Calculated properties

non-crystalline Ga-Zn oxide of metal composition Ga:Zn = 1:1, Ga atom (bonded to 4 O; 3.25 Å from the defect) at an O vacancy (charge 0; the missing O was bonded to 2 Ga and 1 Zn; nearest metals Ga at 1.2 Å, Ga at 1.6 Å, Zn at 2.1 Å, Zn at 2.8 Å and Ga at 3.2 Å) by r²SCAN (remark: such values missed their lab check; a learned potential made the glass) => nuclear quadrupole coupling constant C_Q of ⁷¹Ga 15.5 MHz, electric field gradient asymmetry parameter 0.88
amorphous In-Ga-Zn oxide (In:Ga:Zn = 1:4:1), Ga atom (bonded to 4 O; 2.15 Å from the defect) at an O vacancy (charge +2; the missing O was bonded to 2 Ga and 1 Zn; nearest metals Ga at 2.2 Å, Zn at 2.5 Å, Ga at 2.9 Å, Ga at 3.0 Å and Ga at 3.2 Å) by LAK on r²SCAN geometries (remark: such values missed their lab check; a learned potential made the glass; includes a lasting rearrangement of the glass) => nuclear quadrupole coupling constant C_Q of ⁷¹Ga 18.6 MHz
non-crystalline In-Ga oxide of metal composition In:Ga = 1:5, Ga atom (bonded to 5 O; 3.51 Å from the defect) at an O vacancy (charge 0; the missing O was bonded to 4 Ga; nearest metals Ga at 1.5 Å, Ga at 2.0 Å, Ga at 2.3 Å, Ga at 2.4 Å and Ga at 3.3 Å) by LAK on r²SCAN geometries (remark: such values missed their lab check; a learned potential made the glass) => nuclear quadrupole coupling constant C_Q of ⁷¹Ga -21.8 MHz
amorphous form of Ga₂O₃, Ga atom (bonded to 5 O at 1.88 to 2.00 Å) (the lower in coupling of 2 such), quenched, defect-free, sample ID 5 by r²SCAN with semicore states (remark: such values missed their lab check; a learned potential made the glass) => nuclear quadrupole coupling constant C_Q of ⁷¹Ga 21.1 MHz
non-crystalline Ga-Zn oxide of metal composition Ga:Zn = 5:1, Ga atom (bonded to 6 O at 1.87 to 2.19 Å), quenched, defect-free, sample ID 8 by LAK on r²SCAN geometries (remark: such values missed their lab check; a learned potential made the glass) => nuclear quadrupole coupling constant C_Q of ⁷¹Ga -17.9 MHz
non-crystalline In-Ga oxide of metal composition In:Ga = 1:2, Ga atom (bonded to 4 O at 1.84 to 1.93 Å), quenched, defect-free, sample ID 6 by r²SCAN with semicore states (remark: such values missed their lab check; a learned potential made the glass) => nuclear quadrupole coupling constant C_Q of ⁷¹Ga 23.3 MHz
amorphous Ga-Zn oxide (Ga:Zn = 2:1), Ga atom (bonded to 4 O; 3.32 Å from the defect) at an O vacancy holding one H (charge +1; as H on metal; the missing O was bonded to 3 Ga; nearest metals Ga at 1.6 Å, Ga at 2.7 Å, Ga at 3.2 Å, Ga at 3.4 Å and Zn at 3.4 Å) by HSE06 on r²SCAN geometries (remark: such values missed their lab check; a learned potential made the glass) => nuclear quadrupole coupling constant C_Q of ⁷¹Ga -30.1 MHz
non-crystalline In–Ga–Zn oxide with [In]:[Ga]:[Zn] = 2:3:1, Ga atom (bonded to 5 O; 3.67 Å from the defect) at an O vacancy (charge +2; the missing O was bonded to 1 In, 2 Ga and 1 Zn; nearest metals Zn at 2.2 Å, Ga at 2.3 Å, Ga at 2.3 Å, In at 2.5 Å and Ga at 3.3 Å) by LAK on r²SCAN geometries (remark: such values missed their lab check; a learned potential made the glass; includes a lasting rearrangement of the glass) => nuclear quadrupole coupling constant C_Q of ⁷¹Ga 12.6 MHz